DFT results

Task: estimate the r²SCAN result for the (0001) surface of Hf3ZrIn3 in P63/m, no. 176 (12.5 Å thick).
Answer: mean nearest-neighbor separation 2.978 Å, film thickness t from the outermost nuclear positions 10.26 Å and minimum atomic pair distance r_min 2.902 Å

Task: estimate the GGA-PBEsol result for the (10-10) surface of PdNiCu2 in R-3m, no. 166 (5.2 Å thick).
Answer: mean nearest-neighbor separation 2.445 Å, film thickness t from the outermost nuclear positions 4.623 Å and minimum atomic pair distance r_min 2.353 Å

Task: estimate the HSE06+D3 result for a 2D form of TeSe2 in R-3m, no. 166 (N = 5 layers).
Answer: mean nearest-neighbor separation 2.789 Å, geometric thickness (center to center of the outermost atoms) 28.87 Å and mean interlayer distance 6.399 Å

Q: What does r2SCAN+D3(BJ) give for a 2D form of gold difluoride in Cmce, no. 64 (N = 4 layers)?
A: The mean nearest-neighbor separation is 2.081 Å, the geometric thickness (center to center of the outermost atoms) is 10.21 Å and the mean interlayer distance is 2.966 Å.

Task: estimate the r²SCAN result for the (100) surface of TaRh2 in Cmmm, no. 65 (7.8 Å thick).
Answer: mean nearest-neighbor separation 2.615 Å, film thickness t from the outermost nuclear positions 5.854 Å and minimum atomic pair distance r_min 2.572 Å

Task: estimate the HSE result for the (10-10) surface of Cs3F2Cl in P-3m1, no. 164 (3.8 Å thick).
Answer: mean nearest-neighbor separation 2.735 Å, film thickness t from the outermost nuclear positions 3.534 Å and minimum atomic pair distance r_min 2.549 Å

Q: What does r²SCAN give for the (010) surface of Ca2PtP in Amm2, no. 38 (4.3 Å thick)?
A: The mean nearest-neighbor separation is 2.573 Å, the film thickness t from the outermost nuclear positions is 2.820 Å and the minimum atomic pair distance r_min is 2.329 Å.

Q: What does HSE give for the (010) surface of BaTeI in Immm, no. 71 (6.5 Å thick)?
A: The mean nearest-neighbor separation is 3.220 Å, the film thickness t from the outermost nuclear positions is 5.494 Å and the minimum atomic pair distance r_min is 2.767 Å.

Q: What does HSE06+D3 give for a sheet of Sb6S4Te5 in C2/m (1 layer)?
A: The mean nearest-neighbor separation is 2.736 Å, the geometric thickness (center to center of the outermost atoms) is 7.770 Å, the a-axis length is 4.088 Å and the cell length b is 21.10 Å.

Q: What does HSE06+D3 give for a 2D form of Lu2CCl2 in R-3m, no. 166 (1 monolayer)?
A: The mean nearest-neighbor separation is 2.554 Å, the geometric thickness (center to center of the outermost atoms) is 6.051 Å and the a-axis length is 3.606 Å.

Task: estimate the GGA-PBEsol result for the (110) surface of VMn2As in Fm-3m (8.0 Å film) (remark: doubtful).
Answer: mean nearest-neighbor separation 2.385 Å, film thickness t from the outermost nuclear positions 6.390 Å and minimum atomic pair distance r_min 2.355 Å

Q: What does r²SCAN give for the (11-20) surface of LaSc2NO2 in P-3m1, no. 164 (6.4 Å thick)?
A: The mean nearest-neighbor separation is 2.129 Å, the film thickness t from the outermost nuclear positions is 5.452 Å and the minimum atomic pair distance r_min is 2.012 Å.